DFT results

Formula & Symmetry & Functional & N(E) within ~0.2 eV of E$_{F}$ [states/eV per atom] \\
\hline
Cu$_{2}$ZrP$_{2}$ & P$\bar{3}$m1 & TPSS & 0.143 \\